DFT results

compound & system & theory & remark & E$_{B}$(Ga 2p) − ⟨E$_{B}$(Ga 2p, defect-free film)⟩ [eV] \\
\hline
a-Ga$_{2}$O$_{3}$ & Ga atom (with a share of the trapped electrons; neighbours O at 1.90, 1.92 and 1.95 Å; nearest metal Ga at 2.51 Å; 1.22 Å from the defect) at an O vacancy (charge 0; the missing O was bonded to 3 Ga; nearest metals Ga at 1.2 Å, Ga at 1.9 Å, Ga at 2.5 Å, Ga at 3.3 Å and Ga at 3.4 Å) & r2SCAN ΔSCF & not checked against measurements; a learned potential made the glass; includes a lasting rearrangement of the glass & -0.02 \\
low-density non-crystalline InGaZnO$_{4}$ (mass density 5.24 g/cm³) & Ga atom (neighbours O at 1.83, 1.84 and 1.85 Å; H at 1.52 Å; nearest metal Ga at 2.97 Å; 1.52 Å from the defect) at an O vacancy holding one H (charge -1; as H on metal; the missing O was bonded to 1 In, 2 Ga and 1 Zn; nearest metals Zn at 1.6 Å, In at 2.0 Å, Ga at 2.3 Å, In at 3.2 Å and Ga at 3.4 Å) & LAK ΔSCF on r2SCAN geometries & not checked against measurements; a learned potential made the glass; it may ionize in a larger cell; metals trap two of the electrons, and in HSE06 such forms are almost never as stable as charge +1; without the cell's charged background, about 0.2 eV higher per unit of positive charge & -0.51 \\